We ran PBEsol, harmonic on CsRbSe (space group P4/nmm, tetragonal) and found that its lowest optical phonon at Γ (negative if imaginary) by PBEsol is 40 cm⁻¹, its highest phonon at Γ without the LO shift by PBEsol is 107 cm⁻¹, its lowest phonon among the waves that double the cell (negative if imaginary) by PBEsol is 25 cm⁻¹, its most imaginary phonon (negative, or 0 if there is none) by PBEsol is 0 cm⁻¹, its top of the phonon spectrum by PBEsol is 129 cm⁻¹ and its mean phonon frequency by PBEsol is 69 cm⁻¹.

We ran PBEsol, harmonic on NaLiThN2 (space group P-3m1, trigonal) and found that its lowest optical phonon at Γ (negative if imaginary) by PBEsol is 51 cm⁻¹, its highest phonon at Γ without the LO shift by PBEsol is 601 cm⁻¹, its lowest phonon among the waves that double the cell (negative if imaginary) by PBEsol is 29 cm⁻¹, its most imaginary phonon (negative, or 0 if there is none) by PBEsol is -17 cm⁻¹ and its top of the phonon spectrum by PBEsol is 644 cm⁻¹.

We ran PBEsol, harmonic on NaLuO2 (space group I4_1/amd, tetragonal) and found that its lowest optical phonon at Γ (negative if imaginary) by PBEsol is 87 cm⁻¹, its highest phonon at Γ without the LO shift by PBEsol is 433 cm⁻¹, its lowest phonon among the waves that double the cell (negative if imaginary) by PBEsol is 71 cm⁻¹, its most imaginary phonon (negative, or 0 if there is none) by PBEsol is 0 cm⁻¹, its top of the phonon spectrum by PBEsol is 564 cm⁻¹ and its mean phonon frequency by PBEsol is 285 cm⁻¹.

When Ca2TiGeO6 (space group R-3) is calculated with PBEsol, harmonic, the lowest optical phonon at Γ (negative if imaginary) by PBEsol is 21 cm⁻¹, the highest phonon at Γ without the LO shift by PBEsol is 812 cm⁻¹, the lowest phonon among the waves that double the cell (negative if imaginary) by PBEsol is 71 cm⁻¹, the most imaginary phonon (negative, or 0 if there is none) by PBEsol is 0 cm⁻¹, the top of the phonon spectrum by PBEsol is 812 cm⁻¹ and the mean phonon frequency by PBEsol is 346 cm⁻¹.

When Li8Sb2Se (space group I4/mmm, tetragonal) is calculated with PBEsol, harmonic, the lowest optical phonon at Γ (negative if imaginary) by PBEsol is 77 cm⁻¹, the highest phonon at Γ without the LO shift by PBEsol is 416 cm⁻¹, the lowest phonon among the waves that double the cell (negative if imaginary) by PBEsol is 44 cm⁻¹, the most imaginary phonon (negative, or 0 if there is none) by PBEsol is 0 cm⁻¹, the top of the phonon spectrum by PBEsol is 427 cm⁻¹ and the mean phonon frequency by PBEsol is 239 cm⁻¹.

When RaBa3Ta2O9 (space group P-3m1, trigonal) is calculated with PBEsol, harmonic, the lowest optical phonon at Γ (negative if imaginary) by PBEsol is -115 cm⁻¹, the highest phonon at Γ without the LO shift by PBEsol is 811 cm⁻¹, the lowest phonon among the waves that double the cell (negative if imaginary) by PBEsol is -113 cm⁻¹, the most imaginary phonon (negative, or 0 if there is none) by PBEsol is -115 cm⁻¹ and the top of the phonon spectrum by PBEsol is 820 cm⁻¹.

We ran PBEsol, harmonic on K2AgAsSe4 (space group I-42m, tetragonal) (element: Ag) and found that its lowest optical phonon at Γ (negative if imaginary) by PBEsol is 28 cm⁻¹, its highest phonon at Γ without the LO shift by PBEsol is 274 cm⁻¹, its lowest phonon among the waves that double the cell (negative if imaginary) by PBEsol is 17 cm⁻¹, its most imaginary phonon (negative, or 0 if there is none) by PBEsol is 0 cm⁻¹, its top of the phonon spectrum by PBEsol is 286 cm⁻¹ and its mean phonon frequency by PBEsol is 119 cm⁻¹.

We ran PBEsol, harmonic on YAgSe2 (space group I41/amd) (element: Ag) and found that its lowest optical phonon at Γ (negative if imaginary) by PBEsol is -42 cm⁻¹, its highest phonon at Γ without the LO shift by PBEsol is 193 cm⁻¹, its lowest phonon among the waves that double the cell (negative if imaginary) by PBEsol is -47 cm⁻¹, its most imaginary phonon (negative, or 0 if there is none) by PBEsol is -47 cm⁻¹ and its top of the phonon spectrum by PBEsol is 234 cm⁻¹.

We ran PBEsol, harmonic on CsMg4P3 (space group P4/mmm) (element: Cs) and found that its lowest optical phonon at Γ (negative if imaginary) by PBEsol is 41 cm⁻¹, its highest phonon at Γ without the LO shift by PBEsol is 355 cm⁻¹, its lowest phonon among the waves that double the cell (negative if imaginary) by PBEsol is 28 cm⁻¹, its most imaginary phonon (negative, or 0 if there is none) by PBEsol is 0 cm⁻¹, its top of the phonon spectrum by PBEsol is 400 cm⁻¹ and its mean phonon frequency by PBEsol is 210 cm⁻¹.

When TlScSe2 (space group R-3m, rhombohedral) (element: Tl) is calculated with PBEsol, harmonic, the lowest optical phonon at Γ (negative if imaginary) by PBEsol is 49 cm⁻¹, the highest phonon at Γ without the LO shift by PBEsol is 264 cm⁻¹, the lowest phonon among the waves that double the cell (negative if imaginary) by PBEsol is 33 cm⁻¹, the most imaginary phonon (negative, or 0 if there is none) by PBEsol is 0 cm⁻¹, the top of the phonon spectrum by PBEsol is 285 cm⁻¹ and the mean phonon frequency by PBEsol is 121 cm⁻¹.

We ran PBEsol, harmonic on BaBi2Sb (space group P4/mmm, tetragonal) and found that its lowest optical phonon at Γ (negative if imaginary) by PBEsol is 44 cm⁻¹, its highest phonon at Γ without the LO shift by PBEsol is 121 cm⁻¹, its lowest phonon among the waves that double the cell (negative if imaginary) by PBEsol is -20 cm⁻¹, its most imaginary phonon (negative, or 0 if there is none) by PBEsol is -20 cm⁻¹ and its top of the phonon spectrum by PBEsol is 122 cm⁻¹.

We ran PBEsol, harmonic on BaCa2Sb2 (space group P-3m1, trigonal) and found that its lowest optical phonon at Γ (negative if imaginary) by PBEsol is 72 cm⁻¹, its highest phonon at Γ without the LO shift by PBEsol is 183 cm⁻¹, its lowest phonon among the waves that double the cell (negative if imaginary) by PBEsol is 42 cm⁻¹, its most imaginary phonon (negative, or 0 if there is none) by PBEsol is 0 cm⁻¹, its top of the phonon spectrum by PBEsol is 208 cm⁻¹ and its mean phonon frequency by PBEsol is 114 cm⁻¹.